DFT results

Within GGA-PBEsol, BaPbZrNbO6 (P4mm, tetragonal) (P = 5 GPa) is found to have a V/N of 14 Å^3/atom.